At the r²SCAN+rVV10 level, a freestanding Hf₀.₅Zr₀.₅O₂ membrane with (001) faces and 6 cation layers, derived from the polar oIII polymorph (Pca2_1) (polar axis c, Hf and Zr in alternate planes, with 1 × (O replaced by N on the positive face and H⁺ added on the negative face) per 26 Å² cell) (remark: not checked against measurements; rough, as the bare film leaves this phase) shows an energy change from the bare film (per pair of charges put on the faces, taking up NH3 and giving off H2O, negative if favorable) of 2.899 eV.
According to r²SCAN+rVV10, a freestanding ZrO₂ membrane with (100) faces and 6 cation layers, derived from the polar oIII polymorph (Pca2_1) (polar axis along c, 1 O per surface replaced by 2 Cl each, per 26 Å² cell) (remark: not checked against measurements; the bare film is only metastable) has an energy change from the bare film (per O replaced by 2 Cl, taking up HCl and giving off H2O, negative if favorable) of -1.185 eV and a change in ionisation energy from the bare film (from the bulk band edge, mean of both faces) of 0.76 eV.
At the r²SCAN on r²SCAN+rVV10 geometries level, a freestanding HfO₂ membrane with (011) faces and 8 cation layers, derived from the polar oIII polymorph (Pca2_1) (polar axis along c, 3 O per surface replaced by 2 F each, per 37 Å² cell) (remark: not checked against measurements; includes the effect of the field from its faces' net charge; the bare film is only metastable) shows an energy change from the bare film (per O replaced by 2 F, taking up HF and giving off H2O, negative if favorable) of -2.112 eV.